Calculated properties

* aluminium nitride, aluminum–nitrogen divacancy, net magnetization 1 μB (q = -1), 0 μB (q = -2): HISS (remark: a lower electronic state was found; from an extrapolated curve; such barriers missed their lab check, and real ones can be far lower) classical barrier to hole trapping by the defect in charge state -2, from configuration-coordinate curves 0.96 eV
* cubic zinc-blende ZnO with 4.17% of the cations substituted by Na and 4.17% by Ga, zero external stress, random alloy modelled by one Zn44Na2Ga2O48 SQS: r2SCAN+rVV10 effective coordination number of zinc 4.0, average bond distance of Zn to its bonded neighbors 1.965 Å, effective coordination number of gallium 4.0, average bond distance of Ga to its bonded neighbors 1.862 Å, effective coordination number of sodium 4.0, average bond distance of Na to its bonded neighbors 2.177 Å
* reaction MoH2Cp2(g) + 2 SiH4(g) → MoSi2(s) + 10/3 C2H2(g) + 10/3 CH4(g): rev-vdW-DF2 (remark: this method missed its lab check, putting depositions too far uphill) reaction energy (electronic) 1.41 eV, Gibbs reaction energy at 200 °C, all gases at 1 bar each -1.04 eV, Gibbs reaction energy at 300 °C, all gases at 1 bar each -1.61 eV, Gibbs reaction energy at 400 °C, all gases at 1 bar each -2.19 eV
* shorted capacitor of polar (Pca21) Hf0.5Zr0.5O2 (001) on Ti-ended TiN(111) and under RuAl(110), 8 cation planes thick, ordered alloy, rock-salt TiN and CsCl-type RuAl strained to fit the film, abrupt single-domain model, polarization counted from cubic fluorite, polarized toward the top interface: TASK on r2SCAN+rVV10 geometries (remark: not checked against measurements) electric field in the film perpendicular to the interfaces (positive in the polarisation direction) 5.2 MV/cm
* rutile stannic oxide in P42/mnm, #136, tin-site calcium, net magnetization 1 μB (q = -1), 0 μB (q = -2): HISS total mass-weighted distortion ΔQ (-1/-2) 3.21 amu^½ Å, largest atomic displacement between the -1 and -2 charge states 0.17 Å
* Si(100)-(2×1), with one H on each dimer atom, after adding 5.1 HF per nm², one impact of a neutral 25 eV Ar atom, incident along the normal, aimed at a point 0.1 Å from the highest Si atom, on a line that passes 1.17 Å from H 1.0 Å above the top and 1.29 Å from H 0.5 Å above the top, slab at 0 K: PBEsol on r2SCAN geometries (remark: not checked against measurements; a longer run might end differently; one trajectory, not a mean) energy of the relaxed post-impact slab and all outgoing species at rest, relative to the initial slab plus the isolated projectile 2.61 eV
* hydroxylated α-cristobalite SiO2(101) with 4.9 single silanols per nm², reaction O-V(NMe2)3* + H2O + H2O → O-V(NMe2)2(OH)* + HNMe2 + H2O (co-reactant's ligand exchange; following O-H* + V(NMe2)4 → O-V(NMe2)3* + HNMe2; the grafted V is bonded to one O of the surface), lateral cell area of 1.63 nm²: r2SCAN+rVV10 (remark: the reference surface isn't in its lowest form; the reference surface relaxed to a lower form) change in activation energy on including ZPE, with the adsorbed state as the initial state -0.05 eV, zero-point energy correction to the transition-state energy relative to the separated reactants 0.11 eV, zero-point correction to the co-adsorption energy of both molecules before reaction 0.16 eV, zero-point energy correction to the reaction energy from the separated reactants to the separated products 0.05 eV
* reactant complex of the gas-phase abstraction Al(CH3CH(CH3)O)(CH3)2 + Cl → Al(CH3CH(CH3)O)(CH2)(CH3) + HCl, in the doublet electronic state: ωB97X-D3(BJ) C-H bond length (bond that breaks during the reaction) 1.09 Å, Mayer bond order for the carbon–hydrogen bond that undergoes cleavage in the reaction 0.94, Cl–H distance (bond formed in the reaction) 3.29 Å, Cl–H Mayer BO (bond made in the reaction) 0.00
* the gas-phase protolysis InHF2 + H2 → InH2F + HF: transition-state theory with Eckart tunneling on CCSD(T)//ωB97X-D3(BJ) (remark: the same calculation in ωB97M-V missed its lab check on rates; its basis overbinds saddles with such heavy atoms, so the barrier is probably too low) log10 of the bimolecular rate constant in cm³/(molecule·s) at 100 °C (high-pressure limit) -23.2, log10 of the bimolecular rate constant in cm³/(molecule·s) at 200 °C (high-pressure limit) -20.8, log10 of the bimolecular rate constant in cm³/(molecule·s) at 300 °C (high-pressure limit) -19.2, log10 of the bimolecular rate constant in cm³/(molecule·s) at 400 °C (high-pressure limit) -18.1
* trinickel aluminide in Pm-3m, #221, sulfur in an interstitial position, at 1 bar S2, assuming no compound formation: r2SCAN+rVV10 on rescaled r2SCAN geometries (remark: not checked against measurements; run without spin, though r2SCAN would give the crystal moments) log₁₀ solubility of S (S/host atomic ratio) at 100 °C -13.8, log₁₀ solubility of S (S/host atomic ratio) at 400 °C -10.4, log₁₀ solubility of S (S/host atomic ratio) at 800 °C -8.7
* Ru diffusion along the symmetrical [1-10] tilt boundary (Σ = 3, (112) boundary plane) in face-centred cubic Cu: RPBE (remark: the same calculation in r2SCAN missed its lab check; may depend on the cell's width) migration energy of the Ru interstitial or interstitialcy along [1-10] 0.76 eV
* elementary step Al(CH3)2Cl* → Al(CH3)Cl* + CH3* over the Al termination of Al3Ta(110) covered by an additional 17.2 Al atoms per nm², lateral cell area: 1.4 nm²: harmonic transition-state theory on optB88-vdW//rev-vdW-DF2 (remark: the same calculation in rev-vdW-DF2 missed its lab check on clean surfaces' barriers; may be too fast, as any rise to the separated fragments isn't counted) log10 k_f(200 °C) in s⁻¹ 7.1, log10 k_f(300 °C) in s⁻¹ 7.9, log10 k_f(400 °C) in s⁻¹ 8.5, log10 of the reactive sticking coefficient at 300 °C -0.6
* wurtzite Al0.67Sc0.33N(0001) capacitor with short-circuited Pt(111) electrodes, 8 cation planes, zigzag-chain alloy, strained fcc platinum electrodes, atomically sharp interfaces, single domain, W interlayer substituting the first metal plane of the top electrode, polarization pointing toward the top electrode: PBEsol on r2SCAN+rVV10 geometries (remark: the same calculation in HSE06 missed its lab check; an electrode reconstructed) n-type Schottky barrier with polarisation pointing away from the interface 1.50 eV, φ_Bn at the interface where P points from the film into the electrode 1.25 eV, φ_Bp at the interface where P points from the electrode into the film 1.26 eV, hole injection barrier at the electrode to which the polarization points 1.51 eV
* ordered Hf0.5Zr0.5O2 in Pc, #7, complex formed by hafnium-site aluminum and oxygen-site carbon, polar orthorhombic phase, Hf and Zr in alternate (001) planes, charge 0, spin 1/2, on the O site with 2 Hf and 1 Zr at a mean 2.11 Å, about C1 symmetry, nucleus: Zr with 7 O at 2.09 to 2.26 Å, 3.15 Å from the atom with the most spin: r2SCAN on HSE06 geometries (remark: the isotropic part lacks core polarization; in a test radical the isotropic part was over 25% off the all-electron value) b(⁹¹Zr) (axial hf coupling, A∥ = a + 2b) -1.42 MHz
* ruthenium metal in Fm-3m, #225, under (001)[100] shear, all other stress components relaxed: r²SCAN true (Cauchy) shear stress when sheared by 1.4% 3.58 GPa, true (Cauchy) shear stress when sheared by 3.5% 8.97 GPa
* monoclinic HfO2 in P21/c, Lu on Hf's site next to S on O's site, in its lowest form at each charge: DD-r2SCAN (remark: not checked against measurements) charge-state transition level (3+/+) referenced to the VBM 2.11 eV, shift per unit pressure of the (+3/+1) defect level measured from the valence band edge, E_T − E_V 19 meV/GPa, pressure coefficient of the (+3/+1) transition level relative to the conduction band, as depth below the CBM -12 meV/GPa